DFT results

At the LDA level, monoclinic Fe$_2$Pt$_2$Ga [C2/m] shows a density of states within about 0.4 eV of the Fermi level of 0.862 states/eV per atom, a spin polarisation near the Fermi level of -39.80 % and a largest spin moment on one atom of 2.503 μB.

According to r²SCAN, orthorhombic GeSi$_9$C$_2$ [Pmm2] has a density of states within about 0.4 eV of the Fermi level of 0.043 states/eV per atom.

At the mTASK level, hexagonal Nb$_4$Au$_3$ [P6/mmm] shows a density of states within about 0.4 eV of the Fermi level of 0.809 states/eV per atom.

At the LDA level, Ti4S5Te3 [P3m1] shows a density of states within about 0.4 eV of the Fermi level of 0.532 states/eV per atom.

At the HSE12s level, triclinic Ti$_4$Ta$_4$CrMo [P$\bar{1}$] shows a density of states within about 0.4 eV of the Fermi level of 0.893 states/eV per atom and an energy of mixing from Ti2Ta2Mo and Ti2Ta2Cr in the C2/m structure of 8.423 meV/atom.

At the PBEsol+SOC level, tetragonal vanadium nitride (VN) [I4/mmm] (in the unit cell of FeN) shows a density of states within about 0.4 eV of the Fermi level of 0.765 states/eV per atom.

According to HSEsol, orthorhombic Ti$_6$Nb$_3$Ni$_2$Pd [Cmmm] has a density of states within about 0.4 eV of the Fermi level of 0.768 states/eV per atom and an energy of mixing from Ti2NbPd and Ti2NbNi in the P4/mmm structure of 10.74 meV/atom.

At the PBEsol level, orthorhombic Pb$_2$GeSi [I2$_1$2$_1$2$_1$] shows a density of states within about 0.4 eV of the Fermi level of 0.228 states/eV per atom.

At the MS1 level, ZrTaV10 [C2/m] shows a density of states within about 0.4 eV of the Fermi level of 1.606 states/eV per atom.

At the vdW-DF3-opt2 level, tetragonal Cd$_3$Al$_2$O$_6$ [I4/mmm] (6 GPa) shows a density of states within about 0.4 eV of the Fermi level of 0.047 states/eV per atom.

According to HSE06, tetragonal Sc$_2$ZrTiAg$_8$ [I4/mmm] has a density of states within about 0.4 eV of the Fermi level of 0.284 states/eV per atom, a spin polarisation near the Fermi level of 5.31 % and a largest spin moment on one atom of 1.194 μB.

At the HSE06 level, Mg2Sr [I41/amd] shows a density of states within about 0.4 eV of the Fermi level of 0.648 states/eV per atom.